Computed values

## ZrS₂IBr (P1̄), nanosheet, 1 layer
r2SCAN+D3(BJ) results
ionisation energy: 6.36 eV

## Mg₅TiIr₆(001) surface (Immm), 6.5 Å film
PET-OMAD-S (machine-learned potential) results
γ_surf: 1.86 J/m^2